DFT results

HSE06-D3(BJ)//r2SCAN+rVV10 predicts that the etch step CCl4(g) → CCl3 (on 2 Al) + Cl (on 1 Al), where the CCl3 is held only through its Cl, with no bond from its C to the surface (CCl4 breaking its C-Cl bond) on clean (10-10) facet of AlN (periodic slab with a lateral area of 0.93 nm²) (remark: not checked against measurements; a far lower form of the product probably exists) has a reaction energy ΔEr (product relative to isolated reactants) of -1.43 eV.

HISS gives a Cr-on-B substitution (Cr_B) in c-boron nitride (spin state with total moment 2 μB for defect charge +1 and 3 μB for defect charge 0) (remark: this method missed its lab check) a (1+/0) defect level above the top of the valence band of 2.94 eV and a (1+/0) defect level below the bottom of the conduction band of 3.71 eV.

LC-ωPBE-D3(BJ)/SMD//B3LYP-D4 gives the aqueous cleavage of the Si-O bond of SiF3-OAl(OH)3⁻ (a cluster model of a silicate of Al) by acid hydrolysis with H3O⁺ (explicit solvation by 3 further H2O, 1 mol dm⁻³ etchant, by an associative mechanism) (remark: this method missed its lab check; the metal has fewer neighbors than in many solids, so may react far more easily than its film; the metal may hold too few waters; forms with a further bridge, which can be much lower, were left out) a largest free energy barrier at 25 °C measured from the reactants or any preceding minimum of 46.2 kJ mol⁻¹ and a log10 of the Eyring rate constant per bond (s⁻¹) at 25 °C and 1 M etchant of 4.7.

RPBE on r2SCAN geometries predicts that interstitial Ga (Ga_i) in titanium silicon carbide (P63/mmc) (remark: not checked against measurements; it pushes an atom of Si off its site) has an E_sol(Ga) vs. bulk Ga of 1.14 eV.

transition-state theory on PBEsol with r2SCAN+rVV10's prefactor predicts that a single Al adatom on Cu(110) with both in-plane lattice constants reduced by 1.5% (remark: not checked against measurements) has a site-to-site jump frequency per path along the easiest direction at 25 °C of 2.3e+08 s⁻¹, a site-to-site jump frequency per path along the easiest direction at 100 °C of 1.6e+09 s⁻¹, a site-to-site jump frequency per path along the easiest direction at 250 °C of 1.5e+10 s⁻¹ and a site-to-site jump frequency per path along the easiest direction at 400 °C of 5.1e+10 s⁻¹.

rev-vdW-DF2 gives SiH3SiH2SiH2 adsorbed on Si-terminated PtSi(011) (axes b < a < c) precovered with 4.4 PF3 per nm² (simulation cell of 1.58 nm² in the surface plane) (remark: an adsorbed state may be short-lived; the layer has a lower arrangement that the search missed; the search may have missed a lower arrangement of the layer) a shortest Si(adsorbate)–Si(surface) bond length of 2.38 Å, a longest intra-adsorbate Si-H bond length of 1.51 Å and a r_max(Si–Si), adsorbate-internal bonds of 2.36 Å.

optB88-vdW//rev-vdW-DF2 predicts that atomic I adsorbed on Si-terminated CoSi2(111) precovered with 2.7 Me-amd per nm² (1.49 nm² cell, Me-amd: N,N'-dimethylacetamidinate) (remark: the same calculation in rev-vdW-DF2 missed its lab check on clean surfaces; the layer rearranges into a lower form than its reference; the layer has a lower arrangement that the search missed; the clean surface's cell may differ in width) has a weakening of adsorption relative to the clean surface (positive if weaker) of -0.41 eV.

PW6B95-D3(BJ)//ωB97X-D3(BJ) gives the product complex of the gas-phase ligand exchange GeCl4 + Ga(CH3)3 → GeCl3CH3 + Ga(CH3)2Cl (singlet) (remark: not checked against measurements) a H_rel (298 K, separated reactants as zero) of -131.6 kJ mol⁻¹.

PBEsol ΔSCF on r2SCAN+rVV10 geometries gives a surface Ti atom (bonded to 5 O, and to N of the adsorbate; 1.6 Å below the adsorbate-free surface's top heavy atom) beside intact adsorbed BuNH2 on anatase TiO2(001) hydroxylated to 4.7 terminal OH groups/nm² (surface coverage 0.78 nm⁻²) (remark: the real surface's full reconstruction is left out; at best metastable, as a reacted form is lower; less sure for a transition metal in a compound) a Ti 2p3/2 BE shift from the substrate signal of -0.12 eV.

r2SCAN+rVV10 gives Sc-doped polar orthorhombic Hf0.75Zr0.25O2 (Pca2₁) with Sc on 12.5% of cation sites and charge-compensating vacancies on 3.12% of O sites (stress-free, one Hf21Zr7Sc4O62 SQS, monodomain, 1 = long axis, 3 = polarization direction with fluorite as the nonpolar reference) (remark: not checked against measurements) a d31 of 3.4 pm/V, a d32 of -4.5 pm/V, a d15 of 1.8 pm/V and a d24 of 11.1 pm/V.

r2SCAN ΔSCF gives the complex formed by a Be-on-Ga substitution and a S-on-O substitution (Be_Ga–S_O) in β-gallium oxide (C2/m) (charge +3, on the O site with 4 Ga at 1.87 to 2.07 Å and the Ga site with 6 O at 1.94 to 2.07 Å, atom: O with 1 S at 1.59 Å and 1 Ga at 1.92 Å, 1.6 Å from the defect) (remark: such values missed their lab check) an O 1s BE shift referenced to the same crystallographic site in the pristine host of 2.94 eV, an O 1s XPS chemical shift vs. the mean of all oxygen sites in the defect-free crystal of 2.72 eV, an O 1s initial-state CLS vs. the equivalent site in defect-free bulk of 2.87 eV and a screening contribution to the O 1s binding-energy shift with respect to the corresponding site in the pristine crystal of 0.07 eV.

r2SCAN on r2SCAN+rVV10 geometries predicts that a surface Cl atom (bonded to In of the adsorbate; 1.5 Å above the adsorbate-free surface's top heavy atom) beside reacted InMe3 (split into CH3ClIn (with Cl from the slab, on Si) and C2H6 (with no bond to the surface)) on (100)-oriented Si0.5Ge0.5 in the 2×1 dimer reconstruction with one chemisorbed Cl at every dimer atom (surface coverage 0.82 nm⁻²) (remark: one random arrangement of the alloy; other products may be lower) has a ground-state Bader charge of Cl of -0.61 e and a Bader charge of Cl with the core hole (hole charge included) of 0.07 e.

r2SCAN+rVV10 predicts that single V atom on freestanding 1T-HfSe2 monolayer with one Se vacancy in the top Se layer (landing site for approach from below) (remark: this method missed its lab check) has a height relative to the layer mid-plane (negative below) of -1.84 Å.

hybrid DFT (HSE06) gives oxygen interstitial close to the amorphous HfO2/amorphous SiO2 interface (depth of 4.0 Å in amorphous SiO2 from interface 1, 2 O neighbor(s) in charge state +2, 3 Hf neighbor(s) in charge state -2) (remark: one site in one model; the defect moves or rebonds away from this site; its depth differs with its charge; this method missed its lab check; includes rebonding) an optical (vertical) transition level ε_opt(+1→0) with respect to the valence band maximum of amorphous HfO2 of 4.28 eV, a structural relaxation energy after vertical charging, q = +1 to q = 0 of 3.16 eV and a ΔQ = (Σ mi ΔR_i²)^½ between charge states +1 and 0 of 15.6 amu^½ Å.

r2SCAN ΔSCF on r2SCAN+rVV10 geometries gives a C atom (in C2H7NOSb; bonded to 3 H and N; C-N 1.47 Å) of the adsorbed product of the step O-Sb(NMe2)2* + H2O → O-Sb(NMe2)(OH)* + HNMe2 (earlier: Sb(NMe2)3 binds at O-H and loses NMe2 as HNMe2) on α-cristobalite SiO2(101) with 4.9 single silanols per nm² (coverage 0.61 per nm²) (remark: not checked against measurements; the product may have lower forms) an initial-state part of the C 1s shift (relative to C bonded to 3 H and N in gaseous Sb(NMe2)3) of 1.37 eV.

r2SCAN+rVV10 on rev-vdW-DF2 geometries predicts that an ordered monolayer of the carboxylic acid C11H5F17O2 (R-COOH → RCOO* + H*, R = 1H,1H,2H,2H-perfluorodecyl, H* on a surface anion) on bare tetragonal SrTiO3(001), SrO-ended (remark: not checked against measurements; a small difference, which magnifies errors) has a reaction energy per additional molecule as coverage goes from 1.65 to 2.20 nm⁻² (negative if favourable) of -2.5 eV and a reaction energy per additional molecule as coverage goes from 2.20 to 3.30 nm⁻² (negative if favourable) of -3.2 eV.

LAK on r2SCAN geometries predicts that a Ga atom (bonded to 4 O at 1.81 to 1.92 Å) (the 6th highest in coupling of 6 such) in amorphous Ga-Zn oxide (Ga:Zn = 1:1) (defect-free, quenched sample 3) (remark: such values missed their lab check; a learned potential made the glass) has a quadrupole interaction constant C_Q of the ⁷¹Ga nucleus of -19.8 MHz.

DFT (r2SCAN) gives interstitial B diffusion in divanadium nitride (P-31m) ((001) in-plane diffusion, highest-lying saddle configuration, boron neighboured by 6 V) (remark: rough, from a coarse k-mesh) a defect relaxation volume of 6.6 Å³.

r2SCAN+rVV10 predicts that a surface Ir atom (bonded to 9 Ir, and to N of the adsorbate; 0.1 Å above the adsorbate-free surface's top heavy atom; one of 2 alike) beside the adsorbed product of the step Ti(NMe2)4 → Ti(NMe2)3* + NMe2* on uncovered (111) face of iridium (surface coverage 0.98 nm⁻²) (remark: the product may have lower forms) has a shortest Ir–Ir bond length of 2.63 Å, an Ir-Ir bond length (max) of 2.80 Å and an iridium–nitrogen bond distance to the adsorbate of 2.22 Å.

DD-r2SCAN gives Se on C's site in C (Fd-3m) (net spin 0 μB at charge 0 and 1 μB at charge -1, in a metastable form at charge 0) (remark: such values missed their lab check) a lattice relaxation energy in charge state 0, starting from the relaxed structure of charge state -1 of 0.28 eV, a Huang–Rhys factor in charge state 0, starting from the geometry of charge state -1 of 4.1, a ħω_eff, charge state q = 0, along the 0/-1 configuration coordinate of 68 meV, a lattice relaxation energy in charge state -1, starting from the relaxed structure of charge state 0 of 0.20 eV, a Huang–Rhys factor in charge state -1, starting from the geometry of charge state 0 of 3.6 and a ħω_eff, charge state q = -1, along the 0/-1 configuration coordinate of 57 meV.

RPBE//rev-vdW-DF2 gives the reaction Al(CH3CH(CH2)CH3)2* + Ni(tmeda)Cl2* → Al(CH3CH(CH2)CH3)2Cl* + Ni(tmeda)Cl* on Al-terminated NiAl(100) (tmeda: tetramethylethylenediamine) (remark: this method puts whole depositions too far uphill) an energy of reaction with all species adsorbed separately of -0.07 eV.

hybrid DFT (HSE06) gives cation-codoped polar orthorhombic Hf0.5Zr0.5O2 containing Sc (6.25% of cation sites) and P (6.25% of cation sites) (stress-free, one Hf14Zr14Sc2P2O64 SQS, monodomain, 1 = long axis, 3 = polarization direction with fluorite as the nonpolar reference) (remark: not checked against measurements; uncertain, as one strain is very soft; linear only in small strains; functionals disagree widely) a d33 of 3.1 pm/V.

ωB97X-D3(BJ) predicts that the gas-phase abstraction Ir(EtCp)(CO)2 + O → Ir(cyclo[C(CH2CH2)CHCHCHCH])(CO)2 + OH has a first product's Hirshfeld charge on iridium of 0.04 e, a distance between the newly bonded O and H atoms in the second product of 0.98 Å, a second-product Mayer bond order for the newly created O–H bond of 0.99 and a Hirshfeld charge of the oxygen atom in the second product of -0.17 e.

DFT (r2SCAN) gives the 14 O atoms (those within 4 Å of the defect) at an O vacancy holding two H (charge 0; as two H on metals; the missing O was bonded to 4 In; nearest metals In at 2.2 Å, In at 2.2 Å, In at 2.2 Å, In at 2.4 Å and In at 3.7 Å) in amorphous In-Ga oxide (In:Ga = 3:1) (remark: not checked against measurements; a learned potential made the glass) an initial-state ⟨EB(defect) − EB(no defect)⟩ for the O 1s level of the same atoms of -0.02 eV.

hybrid DFT (HSE06) gives interstitial P (P_i) in Ge4SeS3 (P-1) (chemically ordered alloy, elemental reservoirs (Δμi = 0 for all species)) (remark: a lower state may be missing; not checked against measurements) a midgap formation energy of 1.25 eV, an energetically most favorable charge state, Fermi level halfway between VBM and CBM of -1 e, a formation energy (charge +3, Fermi level at VBM) of 1.21 eV, a formation energy (charge +1, Fermi level at VBM) of 1.54 eV and a formation energy (charge -1, Fermi level at VBM) of 2.07 eV.

transition-state theory with Eckart tunneling on r2SCAN-D4//ωB97X-D3(BJ) predicts that the gas-phase protolysis B(CH3)3 + CH3C(O)OH → B(CH3)2(OC(CH3)(O)) + CH4 (remark: the same calculation in ωB97M-V missed its lab check on rates) has a log10 of the high-pressure-limit rate constant (cm³ molecule⁻¹ s⁻¹) at 100 °C of -17.7, a log10 of the high-pressure-limit rate constant (cm³ molecule⁻¹ s⁻¹) at 200 °C of -17.2, a log10 of the high-pressure-limit rate constant (cm³ molecule⁻¹ s⁻¹) at 300 °C of -16.9 and a log10 of the high-pressure-limit rate constant (cm³ molecule⁻¹ s⁻¹) at 400 °C of -16.6.

r2SCAN+rVV10 gives a 6-layer stack of WSe2 in AbA BcB CaC BcB CaC BcB stacking (sites lettered from the bottom, anions in capitals) (remark: not checked against measurements) a projected weight of the lowest-energy conduction band state on layer 5 from the bottom of 13 % and a projected weight of the lowest-energy conduction band state on layer 6 from the bottom of 5 %.

ωB97M-V//ωB97X-D3(BJ) gives the reactant complex (RC) of the protolysis MoO(NH2)Cl3(g) + NH3(g) → MoO(NH2)2Cl2(g) + HCl(g) (multiplicity: singlet) (remark: not checked against measurements) a H_rel (298 K, separated reactants as zero) of -90.0 kJ mol⁻¹.

DFT (r2SCAN) predicts that a Zn atom (neighbours O at 1.94, 2.02, 2.06 and 2.10 Å; nearest metal Zn at 2.93 Å; 4.0 Å from the defect) at an O vacancy holding one H (charge 0; as H on metal; the missing O was bonded to 2 In and 2 Zn; nearest metals Zn at 1.8 Å, Zn at 2.1 Å, In at 2.5 Å, In at 2.8 Å and In at 3.1 Å) in amorphous ternary oxide containing indium and zinc in a mole ratio of 2 to 1 (remark: a learned potential made the glass; it may ionize in a larger cell; this form is never the stable one in HSE06) has an atomic s spin population ρs in the PAW sphere of 0.007 electrons, a spin-up minus spin-down p occupancy of the atom's PAW sphere of 0.013 electrons and a l = 2 spin population in the atom's PAW augmentation sphere of 0.011 electrons.

PBEsol on r2SCAN+rVV10 geometries gives an unsupported 4-cation-layer Hf0.5Zr0.5O2 (110) slab cleaved from the centrosymmetric orthorhombic Pbcn phase (indexing cell: 5.0 × 5.7 × 5.2 Å, cation order: alternating Hf/Zr planes, H2O coverage: 2 per 39 Å² cell on each face) (remark: not checked against measurements; sensitive to the arrangement of H) an absolute vacuum-level difference between the two surfaces of 0.00 eV.

HSE06 on r2SCAN geometries gives an H atom (neighbours Ga at 1.54 Å (which has 3 O); nearest O at 2.31 and 2.63 Å) at an O vacancy with one H 2.0 Å away (charge -1; as H on metal; the missing O was bonded to 1 In and 2 Ga; the metals nearest to the vacant site are Ga at 1.5 Å, In at 1.6 Å, Ga at 2.3 Å, Ga at 3.3 Å and Zn at 3.6 Å) in a-InGaZnO (In:Ga:Zn = 1:4:1) (remark: such values missed their lab check, which had only other elements; a learned potential made the glass; metals trap two of the electrons, and in HSE06 such forms are almost never as stable as charge +1) a quadrupolar coupling C_Q(²H) of 0.079 MHz and a ηQ of 0.09.

HSE06 on r2SCAN geometries gives an O atom (bonded to 3 Ga; 2.40 Å from the defect) at an O vacancy with one H 2.3 Å away (charge -1; as H on metal; the missing O was bonded to 2 In and 2 Ga; the metals nearest to the vacant site are In at 1.8 Å, Ga at 2.2 Å, In at 2.4 Å, Ga at 2.4 Å and In at 2.8 Å) in a-InGaZnO (In:Ga:Zn = 3:2:1) (remark: such values missed their lab check; a learned potential made the glass; metals trap two of the electrons, and in HSE06 such forms are almost never as stable as charge +1) a ¹⁷O quadrupolar coupling constant C_Q of 5.64 MHz.